First-principles data

Within PET-OMat-S (machine-learned potential), the (101) face of Nb3IrPt2 in P4/mmm, No. 123 (10.9 Å thick film) is found to have a surface energy of 2.37 J/m2.
The (010) surface of La6NSe3S2 in C2/m (18.4 Å film) was studied in DFT (PBEsol), where its surface energy equals 0.95 J/m2.
The (110) surface of KAt in Fm-3m (12.7 Å film) was studied in r2SCAN+D3(BJ)-ATM, where its surface energy equals 0.25 J/m2.
Within r2SCAN meta-GGA, the (100) face of ZrNi5B2 in Immm, No. 71 (5.1 Å thick film) is found to have a surface energy of 2.68 J/m2.
The (11-20) face of Zr3C in R-3m, No. 166 (6.5 Å thick film) was studied in r2SCAN meta-GGA, where its surface energy equals 2.09 J/m2.
Within HSE06 hybrid DFT, the (101) face of Y6In3O2 in I4/mmm, No. 139 (9.1 Å thick film) (remark: doubtful: it includes the strain energy of another functional's geometry) is found to have a surface energy of 1.00 J/m2.
The (110) face of Ra2LuMoO6 in Fm-3m, No. 225 (11.8 Å thick film) was studied in DFT (PBEsol), where its surface energy equals 1.27 J/m2.
Within DFT (PBEsol), the (001) surface of Pd8AgZn2 in Immm (11.9 Å film) is found to have a surface energy of 1.77 J/m2.
The (110) face of Ra2YMoO6 in Fm-3m, No. 225 (8.9 Å thick film) was studied in HISS (remark: doubtful: it includes the strain energy of another functional's geometry), where its surface energy equals 1.07 J/m2.
Within OFR2, the (11-20) surface of MgZrO3 in R-3 (5.3 Å film) (remark: doubtful: it includes the strain energy of another functional's geometry) is found to have a surface energy of 1.20 J/m2.
The (001) face of ordered Sr0.8Ca0.2O in I4/m, No. 87 (5.1 Å thick film) was studied in rigid-ion Morse (force field), where its surface energy equals 0.61 J/m2.
The (110) surface of Ca2PtPd in Fm-3m (9.7 Å film) was studied in DFT (PBEsol), where its surface energy equals 0.87 J/m2.
Within SevenNet-0 (machine-learned potential), the (110) face of Ti4MoNi in P4/mmm, No. 123 (8.7 Å thick film) is found to have a surface energy of 2.03 J/m2.
Within r2SCAN meta-GGA, the (111) face of AuCu3-type YbIn3 (7.9 Å thick film) is found to have a surface energy of 0.76 J/m2.
Within optB88-vdW, the (110) face of CaCuBi in F-43m, No. 216 (11.6 Å thick film) (remark: doubtful: it includes the strain energy of another functional's geometry) is found to have a surface energy of 0.83 J/m2.
Within HSE12s+SOC, the (11-20) face of PbSnO3 in R-3, No. 148 (10.9 Å thick film) (remark: doubtful: it includes the strain energy of another functional's geometry) is found to have a surface energy of 0.74 J/m2.
Within DFT (PBEsol), the (010) face of Ag2HgSnS3Te in Cm, No. 8 (8.2 Å thick film) is found to have a surface energy of 0.27 J/m2.
The (010) face of BaPt2GeBi in P21/m, No. 11 (9.3 Å thick film) was studied in DFT (PBEsol), where its surface energy equals 0.73 J/m2.
The (100) surface of CuIn5 in I4/mcm (10.4 Å film) was studied in PET-OMat-S (machine-learned potential), where its surface energy equals 0.39 J/m2.
Within HSEsol, the (101) face of Rb2TeBr6 in I4/m, No. 87 (18.6 Å thick film) (remark: doubtful: it includes the strain energy of another functional's geometry) is found to have a surface energy of 0.05 J/m2.
Within r2SCAN+D3(BJ), the (100) face of NaBH3 in P-1, No. 2 (14.3 Å thick film) (remark: doubtful: a missing or small moment may come from starting with too little spin, or none) is found to have a surface energy of 1.38 J/m2.
The (001) face of IrAg2Zn8 in Immm, No. 71 (5.7 Å thick film) was studied in r2SCAN meta-GGA, where its surface energy equals 1.00 J/m2.
The (11-20) face of ordered Ga0.5Al0.5P0.5As0.5 in P3m1, No. 156 (3.9 Å thick film) was studied in MS2 (remark: doubtful: it includes the strain energy of another functional's geometry), where its surface energy equals 0.68 J/m2.
The (001) face of RhPt8Al2 in C2/m, No. 12 (5.9 Å thick film) was studied in r2SCAN+SOC (remark: doubtful: it includes the strain energy of another functional's geometry), where its surface energy equals 1.83 J/m2.
The (11-20) face of ordered Ca2NBr0.5I0.5 in R-3m, No. 166 (3.7 Å thick film) was studied in rev-vdW-DF2 (remark: doubtful: it includes the strain energy of another functional's geometry), where its surface energy equals 0.63 J/m2.
The (110) surface of SrSnO3 in Cmcm (9.2 Å film) was studied in HISS (remark: doubtful: it includes the strain energy of another functional's geometry), where its surface energy equals 1.20 J/m2.
Within r2SCAN meta-GGA, the (001) face of LiMgCl2Br in P21/m, No. 11 (9.0 Å thick film) is found to have a surface energy of 0.26 J/m2.
Within HSE06 hybrid DFT, the (100) face of CuAl2-type FeGe2 (8.7 Å thick film) (remark: doubtful: it includes the strain energy of another functional's geometry) is found to have a surface energy of 1.32 J/m2.
Within r2SCAN meta-GGA, the (110) face of Heusler Ni2CuSb (4.2 Å thick film) is found to have a surface energy of 1.11 J/m2.
The (100) surface of SrFe2NAs in Cmcm (7.7 Å film) was studied in HSE06 hybrid DFT (remark: doubtful: it includes the strain energy of another functional's geometry), where its surface energy equals -0.50 J/m2.
Within SG4, the (10-10) face of Ni3Au2CuSn6 in P-3m1, No. 164 (10.6 Å thick film) (remark: doubtful: it includes the strain energy of another functional's geometry) is found to have a surface energy of 1.11 J/m2.
The (100) surface of Hf2Ni2Zn3 in C2/m (8.2 Å film) was studied in r2SCAN meta-GGA, where its surface energy equals 2.08 J/m2.